Q: What does DFT-r2SCAN give for Lu2S2Te(010) surface [Immm] (7.8 Å thick film)?
A: The computed direct band gap is 2.345 eV.

When bulk Np (β, P4/nmm) is measured, the band gap is 0 eV (metallic, no gap).
Task: estimate the DFT-HSE06 result for neptunium(100) surface [P4/nmm] (9.1 Å thick film).
Answer: computed electronic band gap 0.00 eV

Q: What does DFT-PBEsol give for ordered Ta0.6Nb0.4W(110) surface [P2/m] (7.1 Å thick film)?
A: The work function is 4.07 eV.

Task: estimate the EAM (force field) result for Co2Pd4NiPt [Pm].
Answer: average volume per atom 13.4 Å^3/atom

Q: What does r2SCAN+SOC give for the (110) surface of Nb4N5 [I4/m] (9.7 Å film) (remark: doubtful)?
A: The work function is 3.43 eV.

Task: estimate the r2SCAN+D3(BJ) result for ReO3-type calcium hexafluorozirconate(110) surface (12.0 Å thick film).
Answer: computed electronic band gap 6.38 eV

Task: estimate the DFT-HSE06 result for a sheet of SnFBr [P21/m] (3 layers).
Answer: computed direct band gap 4.253 eV

Task: estimate the PET-MAD-S 1.6 (machine-learned potential) result for a neutral Se-on-S antisite in Cd2HgS2Se [I-4m2] (30-atom host supercell, chemical potentials taken from the elemental phases).
Answer: defect formation energy 0.05 eV